When a MgSi₂B₁₂(101) slab (Pnma) (B termination above SiB₃, Mg, 2 B, 2 B, B, SiB₃, Mg, 3 B, Si, B, 2 B, 2 B, 3 B and Si, from the bulk band edges) is calculated with HSE06, the E_vac − E_CBM is 2.69 eV.
We ran r2SCAN on a HgBeS₂(101) slab (I4̄2d) (a half-occupied layer of S termination above Hg, from the bulk band edges) and found that its E_vac − E_CBM is 4.71 eV.
When an AgAlGe₂O₆(110) slab (C2/c) (a half-occupied layer of O termination above a half-occupied layer of O and Ag, from the bulk band edges) is calculated with HSE06, the E_vac − E_CBM is 5.51 eV.
We ran HSE06 on a stannite Ag₂CdSnSe₄(102) slab (Ag₂CdSnSe₄ termination above Ag₂CdSnSe₄, from the bulk band edges) and found that its E_vac − E_CBM is 5.24 eV.
We ran HSE06 on a monoclinic ZrO₂(001) slab (O termination above O and Zr, from the bulk band edges) and found that its E_vac − E_CBM is 3.01 eV. Measurements on ZrO2 (phase not stated) find an electron affinity of 2.07 eV.
When a KY₂CuS₄(130) slab (Cmcm) (a half-occupied layer of Cu termination above K, from the bulk band edges) is calculated with r2SCAN, the E_vac − E_CBM is 3.09 eV.
We ran r2SCAN on a Cu₂InGaS₄(101) slab (I4̄) (Cu termination above S, from the bulk band edges) and found that its E_vac − E_CBM is 4.43 eV.
When a Fe(TeO₃)F(010) slab (P2₁/c) (F (out of O₂F) termination above a half-occupied layer of Fe, Te, O, O₂F, 2 O (out of O₂F) and O, from the bulk band edges) is calculated with r²SCAN+U, the E_vac − E_CBM is 5.10 eV.